Task: estimate the LDA result for Al1 Ga1 Mg2 O8 Sc2 (Pm, monoclinic).
Answer: computed band gap 3.8 eV

Q: What does r2SCAN give for SnSi3O8 (P2/m) (remark: doubtful: it includes the strain energy of another functional's geometry)?
A: The formation energy is -2.5 eV/atom.